Computed values

[DFT-r2SCAN] Zr at the Σ3 (112)[1-10] symmetric tilt grain boundary in fcc Cu, one solute atom per 0.63 nm² (remark: not checked against measurements): FS segregation energy with the solute in its most stable site on either fracture surface, substitutional site in bulk Cu as zero (negative = bound) = -0.45 eV
[scalar-relativistic Hartree-Fock] two-atom system of uncharged Be and K in free space, head-on impact, CM-frame energies, lowest electronic state obtained (remark: not checked against measurements): distance of closest approach at 1000 eV = 0.2768 angstrom, distance of closest approach at 3000 eV = 0.152 angstrom
[DFT (LDA)] wurtzite Al0.67Sc0.33N with 8.33% Y on the cation sublattice, (0001) growth plane, -2% biaxial strain, disorder represented by a single quasi-random Al28Sc16Y4N48 supercell (remark: not checked against measurements): piezoelectrically stiffened longitudinal sound velocity along the c axis = 8.40 km s⁻¹
[r²SCAN+rVV10] SiO2(101) surface (α-cristobalite) bearing 4.9 OH/nm² as single silanols, reaction O-WF5* + AlHMe2 → O-WHF4* + AlMe2F (ligand swap with a co-reactant; following O-H* + WF6 → O-WF5* + HF; the grafted W is bonded to one O of the surface), 1.63 nm² slab cell: ZPE shift of the forward reaction barrier, from the adsorbed state = 0.00 eV, zero-point energy correction to the transition-state energy relative to the separated reactants = 0.08 eV, ZPE contribution to the adsorption energy of the precursor state before reaction = 0.08 eV, zero-point vibrational energy (ZPVE) correction to the reaction energy between separated reactants and separated products = 0.05 eV